{"compound": "YCu3Se3", "space_group": "R-3", "method": "mBJ", "theoretical E_gap [eV]": 1.40, "measured": "YCu3Se3 (trigonal, P-3): band gap = 0.88 eV (thermal gap from conductivity)"}
{"compound": "monoclinic hafnium oxide", "method": "HSEsol", "theoretical E_gap [eV]": 5.55, "measured": "band gap = 5.7 eV (monoclinic)"}